DFT results

compound	symmetry	system	method	result
trigonal CdSiCS	P3m1	-1% uniaxial strain parallel to [0001]	GGA-PBEsol	lowest optical phonon at the zone centre (negative if imaginary) 77.43 cm⁻¹
CoNi3Si8	P4/mmm	+2% biaxial strain in the (001) plane	GFN1-xTB (tight binding)	energy relative to the unstrained cell 3.318 meV/atom; mean in-plane stress, positive in tension 1.580 GPa